Calculated properties

Crystal; Space group; Case; Theory; Distance from the In atom to its nearest neighbour, F (charge +1) [Å]; Displacement of the In atom from the lattice site (charge +1) [Å]; Distance from the In atom to its nearest neighbour, F (charge -1) [Å]; Displacement of the In atom from the lattice site (charge -1) [Å]
rutile magnesium fluoride; P42/mnm, tetragonal; In_Mg defect; DD-RSH-CAM; 2.04; 0.00; 2.37; 0.26